Q: What does binary-encounter-Bethe (BEB) theory on G0W0 levels//ωB97X-D3(BJ) give for gaseous Al(tBu)Cl2 (name: (tert-butyl)dichloroaluminium) (remark: not checked against measurements)?
A: The rate coefficient for ionization by electron impact (Maxwell–Boltzmann distribution, k_BT_e = 2 eV) is 3.8e-16 m³/s, the rate coefficient for ionization by electron impact (Maxwell–Boltzmann distribution, k_BT_e = 3 eV) is 3.6e-15 m³/s, the rate coefficient for ionization by electron impact (Maxwell–Boltzmann distribution, k_BT_e = 5 eV) is 2.7e-14 m³/s and the rate coefficient for ionization by electron impact (Maxwell–Boltzmann distribution, k_BT_e = 10 eV) is 1.5e-13 m³/s.

Task: estimate the binary-encounter-Bethe (BEB) theory on G0W0 levels//ωB97X-D3(BJ) result for gaseous SnF4(OH2) (name: aquatetrafluorotin) (remark: not checked against measurements).
Answer: rate coefficient for ionization by electron impact (Maxwell–Boltzmann distribution, k_BT_e = 2 eV) 2.9e-17 m³/s, rate coefficient for ionization by electron impact (Maxwell–Boltzmann distribution, k_BT_e = 3 eV) 4.9e-16 m³/s, rate coefficient for ionization by electron impact (Maxwell–Boltzmann distribution, k_BT_e = 5 eV) 5.6e-15 m³/s and rate coefficient for ionization by electron impact (Maxwell–Boltzmann distribution, k_BT_e = 10 eV) 4.4e-14 m³/s

Q: What does binary-encounter-Bethe (BEB) theory on G0W0 levels//ωB97X-D3(BJ) give for gaseous Cr(CO)4(SMe2) (name: tetracarbonyl(dimethyl sulfide)chromium) (remark: not checked against measurements)?
A: The rate coefficient for ionization by electron impact (Maxwell–Boltzmann distribution, k_BT_e = 2 eV) is 1.2e-15 m³/s, the rate coefficient for ionization by electron impact (Maxwell–Boltzmann distribution, k_BT_e = 3 eV) is 6.7e-15 m³/s, the rate coefficient for ionization by electron impact (Maxwell–Boltzmann distribution, k_BT_e = 5 eV) is 3.6e-14 m³/s and the rate coefficient for ionization by electron impact (Maxwell–Boltzmann distribution, k_BT_e = 10 eV) is 1.8e-13 m³/s.

Q: What does binary-encounter-Bethe (BEB) theory on G0W0 levels//ωB97X-D3(BJ) give for gaseous MoH(CO)3 (name: tricarbonylhydridomolybdenum) (remark: not checked against measurements)?
A: The rate coefficient for ionization by electron impact (Maxwell–Boltzmann distribution, k_BT_e = 2 eV) is 7.1e-16 m³/s, the rate coefficient for ionization by electron impact (Maxwell–Boltzmann distribution, k_BT_e = 3 eV) is 4.4e-15 m³/s, the rate coefficient for ionization by electron impact (Maxwell–Boltzmann distribution, k_BT_e = 5 eV) is 2.4e-14 m³/s and the rate coefficient for ionization by electron impact (Maxwell–Boltzmann distribution, k_BT_e = 10 eV) is 1.1e-13 m³/s.

Task: estimate the binary-encounter-Bethe (BEB) theory on Hartree-Fock orbitals with an ωB97M-V threshold result for gaseous AlMe2(NH2) (name: amidodimethylaluminium) (remark: not checked against measurements).
Answer: rate coefficient for ionization by electron impact (Maxwell–Boltzmann distribution, k_BT_e = 2 eV) 2.8e-16 m³/s and rate coefficient for ionization by electron impact (Maxwell–Boltzmann distribution, k_BT_e = 3 eV) 2.3e-15 m³/s

Task: estimate the binary-encounter-Bethe (BEB) theory on G0W0 levels//ωB97X-D3(BJ) result for gaseous B(NH2)(NHtBu)2 (name: aminobis(tert-butylamino)borane) (remark: not checked against measurements).
Answer: rate coefficient for ionization by electron impact (Maxwell–Boltzmann distribution, k_BT_e = 2 eV) 8.9e-16 m³/s, rate coefficient for ionization by electron impact (Maxwell–Boltzmann distribution, k_BT_e = 3 eV) 6.8e-15 m³/s, rate coefficient for ionization by electron impact (Maxwell–Boltzmann distribution, k_BT_e = 5 eV) 4.4e-14 m³/s and rate coefficient for ionization by electron impact (Maxwell–Boltzmann distribution, k_BT_e = 10 eV) 2.3e-13 m³/s

Q: What does binary-encounter-Bethe (BEB) theory on G0W0 levels//ωB97X-D3(BJ) give for gaseous La(SH) (name: (sulfanyl)lanthanum) (remark: not checked against measurements; spin-contaminated)?
A: The rate coefficient for ionization by electron impact (Maxwell–Boltzmann distribution, k_BT_e = 2 eV) is 4.9e-15 m³/s, the rate coefficient for ionization by electron impact (Maxwell–Boltzmann distribution, k_BT_e = 3 eV) is 1.8e-14 m³/s, the rate coefficient for ionization by electron impact (Maxwell–Boltzmann distribution, k_BT_e = 5 eV) is 5.7e-14 m³/s and the rate coefficient for ionization by electron impact (Maxwell–Boltzmann distribution, k_BT_e = 10 eV) is 1.6e-13 m³/s.

Task: estimate the binary-encounter-Bethe (BEB) theory on G0W0 levels//ωB97X-D3(BJ) result for gaseous CrCp(OH) (name: (cyclopentadienyl)(hydroxo)chromium) (remark: not checked against measurements).
Answer: rate coefficient for ionization by electron impact (Maxwell–Boltzmann distribution, k_BT_e = 2 eV) 7.5e-16 m³/s, rate coefficient for ionization by electron impact (Maxwell–Boltzmann distribution, k_BT_e = 3 eV) 4.9e-15 m³/s, rate coefficient for ionization by electron impact (Maxwell–Boltzmann distribution, k_BT_e = 5 eV) 2.7e-14 m³/s and rate coefficient for ionization by electron impact (Maxwell–Boltzmann distribution, k_BT_e = 10 eV) 1.3e-13 m³/s

Task: estimate the binary-encounter-Bethe (BEB) theory on G0W0 levels//ωB97X-D3(BJ) result for gaseous GaH2(OiPr) (name: dihydrido(isopropoxo)gallium) (remark: not checked against measurements).
Answer: rate coefficient for ionization by electron impact (Maxwell–Boltzmann distribution, k_BT_e = 2 eV) 2.5e-16 m³/s, rate coefficient for ionization by electron impact (Maxwell–Boltzmann distribution, k_BT_e = 3 eV) 2.4e-15 m³/s, rate coefficient for ionization by electron impact (Maxwell–Boltzmann distribution, k_BT_e = 5 eV) 1.7e-14 m³/s and rate coefficient for ionization by electron impact (Maxwell–Boltzmann distribution, k_BT_e = 10 eV) 9.4e-14 m³/s

Q: What does binary-encounter-Bethe (BEB) theory on G0W0 levels//ωB97X-D3(BJ) give for gaseous c-C4F8 (name: octafluorocyclobutane) (remark: not checked against measurements)?
A: The rate coefficient for ionization by electron impact (Maxwell–Boltzmann distribution, k_BT_e = 2 eV) is 3.4e-17 m³/s, the rate coefficient for ionization by electron impact (Maxwell–Boltzmann distribution, k_BT_e = 3 eV) is 5.4e-16 m³/s, the rate coefficient for ionization by electron impact (Maxwell–Boltzmann distribution, k_BT_e = 5 eV) is 6.4e-15 m³/s and the rate coefficient for ionization by electron impact (Maxwell–Boltzmann distribution, k_BT_e = 10 eV) is 5.5e-14 m³/s.

Task: estimate the binary-encounter-Bethe (BEB) theory on G0W0 levels//ωB97X-D3(BJ) result for gaseous BHCl2 (name: dichloroborane) (remark: not checked against measurements).
Answer: rate coefficient for ionization by electron impact (Maxwell–Boltzmann distribution, k_BT_e = 2 eV) 1.1e-16 m³/s, rate coefficient for ionization by electron impact (Maxwell–Boltzmann distribution, k_BT_e = 3 eV) 1.3e-15 m³/s, rate coefficient for ionization by electron impact (Maxwell–Boltzmann distribution, k_BT_e = 5 eV) 1e-14 m³/s and rate coefficient for ionization by electron impact (Maxwell–Boltzmann distribution, k_BT_e = 10 eV) 5.8e-14 m³/s

Q: What does binary-encounter-Bethe (BEB) theory on G0W0 levels//ωB97X-D3(BJ) give for gaseous Zr(OEt)3 (name: triethoxozirconium) (remark: not checked against measurements)?
A: The rate coefficient for ionization by electron impact (Maxwell–Boltzmann distribution, k_BT_e = 2 eV) is 1.6e-15 m³/s, the rate coefficient for ionization by electron impact (Maxwell–Boltzmann distribution, k_BT_e = 3 eV) is 8.4e-15 m³/s, the rate coefficient for ionization by electron impact (Maxwell–Boltzmann distribution, k_BT_e = 5 eV) is 4.4e-14 m³/s and the rate coefficient for ionization by electron impact (Maxwell–Boltzmann distribution, k_BT_e = 10 eV) is 2.1e-13 m³/s.

Task: estimate the binary-encounter-Bethe (BEB) theory on G0W0 levels//ωB97X-D3(BJ) result for gaseous PtBr3 (name: platinum tribromide) (remark: not checked against measurements).
Answer: rate coefficient for ionization by electron impact (Maxwell–Boltzmann distribution, k_BT_e = 2 eV) 6.5e-16 m³/s, rate coefficient for ionization by electron impact (Maxwell–Boltzmann distribution, k_BT_e = 3 eV) 5.2e-15 m³/s, rate coefficient for ionization by electron impact (Maxwell–Boltzmann distribution, k_BT_e = 5 eV) 3.2e-14 m³/s and rate coefficient for ionization by electron impact (Maxwell–Boltzmann distribution, k_BT_e = 10 eV) 1.5e-13 m³/s

Q: What does binary-encounter-Bethe (BEB) theory on G0W0 levels//ωB97X-D3(BJ) give for gaseous InH2(OEt) (name: ethoxodihydridoindium) (remark: not checked against measurements)?
A: The rate coefficient for ionization by electron impact (Maxwell–Boltzmann distribution, k_BT_e = 2 eV) is 3e-16 m³/s, the rate coefficient for ionization by electron impact (Maxwell–Boltzmann distribution, k_BT_e = 3 eV) is 2.5e-15 m³/s, the rate coefficient for ionization by electron impact (Maxwell–Boltzmann distribution, k_BT_e = 5 eV) is 1.7e-14 m³/s and the rate coefficient for ionization by electron impact (Maxwell–Boltzmann distribution, k_BT_e = 10 eV) is 8.7e-14 m³/s.

Q: What does binary-encounter-Bethe (BEB) theory on G0W0 levels//ωB97X-D3(BJ) give for gaseous MnI (name: manganese monoiodide) (remark: not checked against measurements)?
A: The rate coefficient for ionization by electron impact (Maxwell–Boltzmann distribution, k_BT_e = 2 eV) is 9.3e-16 m³/s, the rate coefficient for ionization by electron impact (Maxwell–Boltzmann distribution, k_BT_e = 3 eV) is 5.5e-15 m³/s, the rate coefficient for ionization by electron impact (Maxwell–Boltzmann distribution, k_BT_e = 5 eV) is 2.6e-14 m³/s and the rate coefficient for ionization by electron impact (Maxwell–Boltzmann distribution, k_BT_e = 10 eV) is 9.9e-14 m³/s.

Q: What does binary-encounter-Bethe (BEB) theory on G0W0 levels//ωB97X-D3(BJ) give for gaseous NiCp(OH) (name: (cyclopentadienyl)(hydroxo)nickel) (remark: not checked against measurements)?
A: The rate coefficient for ionization by electron impact (Maxwell–Boltzmann distribution, k_BT_e = 2 eV) is 5.1e-16 m³/s, the rate coefficient for ionization by electron impact (Maxwell–Boltzmann distribution, k_BT_e = 3 eV) is 3.7e-15 m³/s, the rate coefficient for ionization by electron impact (Maxwell–Boltzmann distribution, k_BT_e = 5 eV) is 2.2e-14 m³/s and the rate coefficient for ionization by electron impact (Maxwell–Boltzmann distribution, k_BT_e = 10 eV) is 1.1e-13 m³/s.